Calculated properties

[DFT (r2SCAN)] Zn-site-doped ZnO (P63mc, [P]/([P]+[Zn]) = 2.78%, N_P = 1.2×10²¹ cm⁻³), periodic array of neutral dopants, at the undoped r2SCAN lattice, site symmetry m (remark: not checked against measurements; another form is close in energy, and other methods may prefer it): SOC correction to EF − EC in a rigid-band model of the pristine host at equal electron density = 0.001 eV
[DFT (r2SCAN)] bulk GaSb (F-43m) in which 3.12% of the antimony sites are occupied by selenium (impurity density 5.5×10²⁰ cm⁻³), host at its undoped r2SCAN+rVV10 lattice constants, with regularly spaced neutral dopants (remark: not checked against measurements): SOC correction to EF − EC in a rigid-band model of the pristine host at equal electron density = -0.003 eV
[DFT (r2SCAN)] diamond-cubic Si (Fd-3m) with 3.12% of its atoms replaced by Zn (1.5×10²¹ cm⁻³), periodic dopants in the neutral charge state, lattice vectors of the r2SCAN-relaxed undoped host (remark: not checked against measurements): change in the Fermi level's distance below the VBM on including SOC (rigid bands of the undoped host holding as many holes) = 0.015 eV
[DFT (r2SCAN)] 3C-SiC:S (F-43m, [S] = 1.5×10²¹ cm⁻³, 3.12% of C sites), periodic dopants in the neutral charge state, lattice vectors of the r2SCAN-relaxed undoped host (remark: not checked against measurements): SOC correction to EF − EC in a rigid-band model of the pristine host at equal electron density = 0.000 eV
[DFT (r2SCAN)] Be-doped AlSb (F-43m, 6.25% of Al sites substituted, 1.1×10²¹ cm⁻³), host at its undoped r2SCAN+rVV10 lattice constants, with regularly spaced neutral dopants (remark: not checked against measurements): change in the Fermi level's distance below the VBM on including SOC (rigid bands of the undoped host holding as many holes) = 0.159 eV